Calculated properties

When gaseous PdI2⁻ (anion of: palladium diiodide) is calculated with ωB97M-V//ωB97X-D3(BJ), the ground-state spin multiplicity is 2.
We ran HSE06 on wurtzite Al0.67Sc0.33N with Zn on 8.33% of the cation sites and Ti on 8.33% of the cation sites (stress-free, one quasi-random Al24Sc16Ti4Zn4N48 cell, single domain) (remark: the same calculation in r2SCAN+rVV10 missed its lab check; uncertain, as one strain is very soft) and found that its piezoelectric constant d31 is -13.1 pm/V and its piezoelectric constant d15 is -1.9 pm/V.
When an O atom (bonded to 2 In and 1 Ga; 3.68 Å from the defect) at an O vacancy (charge +2; the missing O was bonded to 1 In, 1 Ga and 1 Zn; nearest metals In at 2.6 Å, Zn at 2.9 Å and Zn at 3.4 Å) in amorphous InGaZnO4 of low density (5.24 g/cm³) is calculated with LAK on r²SCAN geometries (remark: such values missed their lab check; a learned potential made the glass; includes a lasting rearrangement of the glass), the quadrupole coupling C_Q of ¹⁷O is 4.30 MHz.
We ran HSE06 ΔSCF on r²SCAN+rVV10 geometries on a C atom (bonded to 2 C and N) of intact adsorbed aniline on amorphous Al2O3 surface with OH at an areal density of 7.2 nm⁻² (surface concentration Γ = 0.90 nm⁻²) (remark: one small patch, and a learned potential made the glass; the surface is metastable, as it has a lower form) and found that its core-level C 1s binding energy (from the vacuum level of the adsorbate-free surface, calibrated to one measured line) is 291.60 eV.
We ran optB88-vdW//rev-vdW-DF2 on adsorbed CH4 on ε-TaN(10-11) (N termination) (remark: the same calculation in rev-vdW-DF2 missed its lab check on binding energies) and found that its harmonic free energy of adsorption at 10 Pa (200 °C) is 0.52 eV, its harmonic free energy of adsorption at 10 Pa (300 °C) is 0.72 eV and its harmonic free energy of adsorption at 10 Pa (400 °C) is 0.91 eV.
When the reaction Mo(cyclo[CCHCHCHCHCH])* → Mo* + cyclo[CCHCHCHCHCH]* on Mo/N-terminated β-Mo2N(001) is calculated with optB88-vdW//rev-vdW-DF2 (remark: the same calculation in rev-vdW-DF2 missed its lab check), the activation barrier from the adsorbed reactant is 0.77 eV.
We ran r²SCAN with spin–orbit coupling + Boltzmann transport with a constant relaxation time on tetragonal NbRh (P4/mmm) (geometry optimized at the r²SCAN level) (remark: the same calculation in r2SCAN missed its lab check on Hall coefficients for a constant mean free path; the lattice has imaginary phonons at 295 K in one or more functionals) and found that its ordinary weak-field Hall coefficient at 295 K (negative if electron-like) (field along a) is 1.42 ×10⁻¹⁰ m³/C, its ordinary weak-field Hall coefficient at 295 K (negative if electron-like) (field along c) is 0.976 ×10⁻¹⁰ m³/C and its ordinary weak-field Hall coefficient at 295 K (negative if electron-like) (averaged over directions) is 1.27 ×10⁻¹⁰ m³/C.
When a H substitutional on O in monoclinic Ga2O3 (O site with CN = 3 (two neighbors are tetrahedral Ga), charge state +1, carrier scattering omitted, defect density 1E20/cm3, direction-averaged) is calculated with HSE06 (partly with r²SCAN force constants) + T-matrix and Boltzmann transport (remark: the same calculation in r2SCAN missed its lab check on dopants that give free carriers), the lattice thermal conductivity at 300 K (with only the defect's mass change) is 16.1 W/(m K).
When a Si atom (bonded to 1 H at 1.46 Å and 3 O at 1.61 to 1.64 Å; bonded to the added H; 5.1 Å into the amorphous SiO2 from the interface at the Si face (0001) of 4H-SiC) at interstitial H (charge -1; 5.3 Å into the amorphous SiO2 from the interface at the Si face (0001) of 4H-SiC) in a stack of nitrided SiO2 layer on the basal faces of 4H-SiC is calculated with r²SCAN ΔSCF on HSE06 geometries (remark: atoms' shifts narrowly missed their lab check; one small model of the interface; atoms move off their sites; the frozen core made Si's shifts 12% too large in test molecules), the core-level Si 2p binding-energy shift (relative to the same atom without the defect) is -1.61 eV.
When a single Ni adatom on one layer of pseudomorphic Ni on Cu(111) is calculated with PBEsol (remark: the added element's arrangement is assumed), the distance to the nearest Ni atom (at the easiest hop's saddle) is 2.19 Å, the height above the clean surface's outermost atom (at the easiest hop's saddle) is 1.61 Å, the Bader charge (at the easiest hop's saddle) is 0.08 e and the magnitude of its Hirshfeld spin moment (at the easiest hop's saddle) is 0.93 μB.
When a freestanding 0.72-nm-thick (100)-oriented thin film of cubic NiAl (Pm-3m) (5-atomic-layer slab, Al termination on both surfaces, ordered N overlayer adsorbed on the upper one at a coverage of 6.1 atoms/nm², 300 K, current ∥ [011]) is calculated with r2SCAN (remark: not checked against measurements; for the clean film: a slightly lower magnetic state may exist), the ratio to the clean film's ballistic conductance (along the same crystal direction) is 0.627.
We ran PBE0-D3(BJ)//ωB97X-D3(BJ) on dissociative electron ionisation of an isolated IrO2I2 molecule into IrO2I⁺, atomic iodine and 2 outgoing electrons (remark: not checked against measurements) and found that its thermochemical threshold energy at 0 K is 10.37 eV.
We ran r²SCAN+rVV10 on monoclinic HfO2, space group P21/c, with La on 6.25% and Ta on 6.25% of cation sites (Hf28La2Ta2O64 SQS supercell, one configuration, matched to the polar phase's (001) plane at +2% biaxial strain, own lowest-energy orientation) (remark: not checked against measurements) and found that its shortest edge of the pseudocubic cell is 5.147 Å, its middle edge of the pseudocubic cell is 5.159 Å and its longest edge of the pseudocubic cell is 5.360 Å.
We ran r2SCAN on a Fe substitutional on B in cubic BN (F-43m) (remark: this charge state isn't settled) and found that its Bader charge of the Fe atom (defect charge 0) is 1.49 e.
We ran PBEsol on interstitial H in hcp Co (P63/mmc) (in the lowest form on its migration path) and found that its local moment on the solute is 0.0 μB and its change in the total moment from the defect is -0.7 μB.
When the reaction MoCl5 → MoCl4* + Cl* at a full inhibitor layer of acetylacetone (enol) (bound by Hacac + OH* → C5H7O2* + H2O; 3.3 per nm²), less one molecule per cell, on amorphous HfO2 with 6.7 OH per nm² (1.19 nm² cell, gas at 10 Pa) is calculated with transition-state theory on r²SCAN+rVV10 (remark: not checked against measurements; from a constrained structure, not a true saddle; one patch of a glass that a learned potential made; the top may be a constrained point on the way into the layer; with estimated vibrations), the log10 of the prefactor of the reaction from the adsorbed state in s⁻¹ (400 °C) is 12.0 and the log10 of the rate constant of the reaction from the adsorbed state in s⁻¹ (400 °C) is 8.2.
We ran transition-state theory on HSE06-D3(BJ)//r²SCAN+rVV10 on the reaction Si-H* + AlCl3 → Si-AlCl2* + HCl (ligand exchange on a hydrogen-ended surface) on Si(111) slab whose topmost Si atoms each carry one H (A_cell = 1.15 nm²) (remark: not checked against measurements) and found that its log10 of the rate of crossing the barrier in s⁻¹ (from the gas at 1 Torr, per free site, 100 °C) is -7.5, its log10 of the rate of crossing the barrier in s⁻¹ (from the gas at 1 Torr, per free site, 200 °C) is -5.5, its log10 of the rate of crossing the barrier in s⁻¹ (from the gas at 1 Torr, per free site, 300 °C) is -4.2, its log10 of the rate of crossing the barrier in s⁻¹ (from the gas at 1 Torr, per free site, 400 °C) is -3.2, its log10 of the rate constant of crossing the barrier in s⁻¹ (from the adsorbed state, 100 °C) is -6.7 and its log10 of the rate constant of crossing the barrier in s⁻¹ (from the adsorbed state, 200 °C) is -2.6.
When O_i in a-In-Ga-Zn-O (In:Ga:Zn = 3:1:1) (site relaxing to a peroxide at q = 0, with O–Zn = 1.97 Å and O–Ga = 2.04 Å on one O, O–In = 2.09 and 2.19 Å on the other) is calculated with HSE06 (remark: a learned potential made the glass; not checked against measurements, and a related check on crystals missed; a single hole may be bound too weakly; one site in one model), the transition level below conduction band (0/-1) is -0.40 eV, the transition level below conduction band (-1/-2) is 1.12 eV, the transition level above valence band (0/-1) is 2.58 eV and the transition level above valence band (-1/-2) is 1.06 eV.
We ran r²SCAN+rVV10 on the reaction Si-C + HF → Si-F + H-C of one molecule with one Si-C bond in hydrogenated amorphous silicon carbon nitride (SiCN:H) with 21 at.% H (model composition Si46N32C26H28) (one bond selected for low E_product, r = 1.91 Å, θ(Si–C–X) = 84°/114°/122°, nearest neighbors of attacked Si: 2 N and 2 C, of leaving C: 1 H and 3 Si) (remark: this method missed its lab check on reaction energies; the glass is a bond-switching model; this glass's gap and easiest reactions may be those of defects) and found that its reaction energy (from the free gas and the empty glass, negative if favourable) is -2.38 eV.
When NbF4 adsorbed on Si-terminated NbSi2(10-12) is calculated with detailed balance with unit sticking on r²SCAN+rVV10//rev-vdW-DF2 (remark: the same calculation in rev-vdW-DF2 missed its lab check on binding energies; some starts fell apart, so it may be short-lived), the log10 of the desorption rate constant in s⁻¹ (200 °C) is -5.9, the log10 of the desorption rate constant in s⁻¹ (300 °C) is -1.9 and the log10 of the desorption rate constant in s⁻¹ (400 °C) is 0.9.
When yttrium-doped wurtzite GaN (33.3% of cation sites) ((0001) film, 0% biaxial strain, one Ga32Y16N48 SQS) is calculated with PBEsol (remark: the same calculation in HSE06 missed its lab check), the computed band gap (counting any defect levels) is 1.9 eV.
When c-[CCH(O)CHCHCHCH]* → CHCHCHCHCCHO* on Ir(211) is calculated with RPBE//rev-vdW-DF2 (remark: not checked against measurements), the reaction energy (each species adsorbed separately) is -1.36 eV.
We ran r2SCAN on slip by [001] on (110) in RuAl (Pm-3m) (under 3% compressive strain along the plane's normal, counting the work against that constant stress) and found that its slip vector length is 2.983 Å.
We ran rev-vdW-DF2//r²SCAN+rVV10 on the reaction N-H* + HfCl4 → N-HfCl3* + HCl at a full inhibitor layer of 1,2-ethanedithiol (bound by ethanedithiol + NH2* → C2H5S2* + NH3; 3.4 per nm²) on amorphous Si3N4 with 4.3 NH2 and 4.3 NH per nm² (1.16 nm² cell) (remark: not checked against measurements; its edge-sharing tetrahedra may be unusually reactive; one patch of a glass that a learned potential made; the reference layer relaxed to a lower form; the slab has a lower form) and found that its reaction energy (from the separated reactants to the separated products) is 0.42 eV.
We ran r²SCAN+rVV10 on initially bare Ru(0001), after adsorbing 4.0 H per nm² (0.76 nm² cell) (remark: from a provisional projection) and found that its mean ICOHP of the intact back bonds to Ru before the modification (surface Ru bonded to 1 H of the added atoms) is -1.57 eV and its mean ICOHP of the intact back bonds to Ru after the modification (surface Ru bonded to 1 H of the added atoms) is -1.51 eV.
We ran r²SCAN+rVV10 on a t-Hf0.5Zr0.5O2 (100) slab in vacuum (P42/nmc, 8 cation layers) (orientation given in the axes of a 3.6 × 3.6 × 5.2 Å cell, Hf planes alternating with Zr planes, 1 H2O per surface, in-plane cell area 37 Å²) (remark: not checked against measurements; it may have no barrier to the lower form; sensitive to the arrangement of H; only metastable) and found that its magnitude of the difference between its faces' vacuum levels is 1.05 eV.
When wurtzite AlN with Zn on 25% of the cation sites and Si on 25% of the cation sites (stress-free, one quasi-random Al24Zn12Si12N48 cell, lowest unconstrained path found for polarization reversal in 48 formula units) is calculated with PBEsol (remark: not checked against measurements), the switching barrier is 98.1 meV per formula unit.
We ran LDA on boron-doped wurtzite AlN (16.7% of cation sites) ((0001) film, -2% biaxial strain, one Al40B8N48 SQS) (remark: not checked against measurements; linear only in small strains) and found that its longitudinal sound speed along c at open circuit is 11.33 km/s.
When Al on Zr's site next to F on O's site in monoclinic ZrO2 (P21/c) (charge 0, on the O site with 3 Zr at 2.05 to 2.16 Å, atom: F with 2 Zr at 2.20 to 2.27 Å, 1 Al at 2.36 Å and 5 O at 2.61 to 2.80 Å, part of the defect) is calculated with HSE06 ΔSCF on r²SCAN geometries (remark: such values missed their lab check, which had only other elements), the core-level F 1s binding-energy shift (relative to F on O's site at charge +1) is -1.07 eV.
We ran optB88-vdW//rev-vdW-DF2 on the reaction Cu(cyclo[CCH2CH2CHCHCH2CH2CH])* → Cu* + cyclo[CCH2CH2CHCHCH2CH2CH]* on Al-terminated θ-CuAl2(001) (remark: this method puts whole depositions too far uphill; the surface itself rearranges) and found that its reaction energy (each species adsorbed separately) is -0.10 eV.
We ran PBE0-D3(BJ)//ωB97X-D3(BJ) on the ionizing electron–HfCl3(NH2) collision producing HfCl3 + NH2⁺ + 2e in the gas phase (remark: not checked against measurements) and found that its thermochemical threshold energy at 0 K is 15.64 eV.
We ran ωB97X-D3(BJ) on gaseous GeH3Cl⁻ (doublet, anion of: chlorogermane) and found that its largest H-Ge-H angle is 105 degrees.